Calculations on the (100) surface of InGa2As2Sb (Imm2) (6.3 Å film) with PBEsol+D3 yield an electron affinity of 4.50 eV. Calculations on MgZnO₂(100) surface (Pmma) (10.6 Å thick film) with vdW-DF2 yield an electron affinity of 3.30 eV.